Within r²SCAN, Ca3Hf4O12Sr [Pm] is found to have a G-modulus of 99 GPa and a modulus of elasticity of 249 GPa.
LaScTeO6 [P312] was studied in r²SCAN, where its G-modulus equals 56 GPa and its modulus of elasticity equals 147 GPa.
Within r²SCAN, Dy3GaTe2 [Immm] is found to have a G-modulus of 36 GPa and a modulus of elasticity of 91 GPa.
Within r2SCAN+U, GeO4V [I41md] is found to have a G-modulus of 142 GPa and a modulus of elasticity of 360 GPa.
Mn5Na4O12 [C2/c] was studied in r²SCAN, where its G-modulus equals 47 GPa and its modulus of elasticity equals 124 GPa.
KNd3Te4 [P63/mmc] was studied in r2SCAN+rVV10, where its G-modulus equals 18 GPa and its modulus of elasticity equals 48 GPa.
Within r2SCAN+U, Ge3O8Zn2 [P63mc] is found to have a G-modulus of 72 GPa and a modulus of elasticity of 190 GPa.
AgCuMgSiTe4 [I-4] was studied in r2SCAN+rVV10, where its G-modulus equals 18 GPa and its modulus of elasticity equals 48 GPa.
cubic boron arsenide [F-43m] was studied in r2SCAN+U+rVV10, where its G-modulus equals 138 GPa and its modulus of elasticity equals 313 GPa. In the lab, it shows a shear modulus of 128 GPa (cubic) and a Young's modulus of 388 GPa (cubic, single crystal).
CaNbN2 [R-3m] was studied in r²SCAN, where its G-modulus equals 147 GPa and its modulus of elasticity equals 357 GPa.
Within r2SCAN+rVV10, As2MgSn [P-4m2] is found to have a G-modulus of 25 GPa and a modulus of elasticity of 64 GPa.
Within r²SCAN, Zr2CAs [P63/mmc] is found to have a G-modulus of 106 GPa and a modulus of elasticity of 264 GPa.
La3Ga5O12 [Ia-3d] was studied in r²SCAN, where its G-modulus equals 76 GPa and its modulus of elasticity equals 197 GPa.
CdMg2Se3 [Cc] was studied in r²SCAN, where its G-modulus equals 17 GPa and its modulus of elasticity equals 45 GPa.
Within r²SCAN, TaMo4 [I4/mmm] is found to have a G-modulus of 122 GPa and a modulus of elasticity of 316 GPa.
Within r2SCAN+rVV10, Br4Cl3Nb3S [P3m1] is found to have a G-modulus of 19 GPa and a modulus of elasticity of 47 GPa.